Compound	Symmetry	System	Theory	Result
Sr₂Au₄AgGa₃	C222, no. 21	neutral antisite Ag on the Au sublattice (AgAu) (site 1 of 3), cell size N_atoms = 30	r2SCAN	average outward relaxation of the first-neighbor shell around the defect 0.035 Å; maximum change in position of a host atom 0.225 Å
Y4SiPTeSe	P2/m	-	HSE06	aggregate shear-wave velocity VS 3.106 km/s; θD^el 349.2 K